Calculations on the (1 0 0) facet of orthorhombic ZrTiSi2 in Pmn21, No. 31 (7.4 Å thick film) with r²SCAN yield a N(E) within ~0.2 eV of EF of 0.536 states/eV per atom.
With PBEsol, we obtain for the (1 0 0) facet of tetragonal Cd3Hg2Se5 in I-4m2, No. 119 (4.3 Å thick film) a surface energy per unit area of 0.23 J m-2.
With WC, we obtain for the (010) surface of Ta3CN2 in Amm2 (13.7 Å film) a work function of 4.27 eV.
With PBE+D3(BJ), we obtain for a sheet of orthorhombic Sn2S3Se in Pmc21, No. 26 (1 layer thick) (remark: doubtful) a CBM depth below vacuum of 5.33 eV.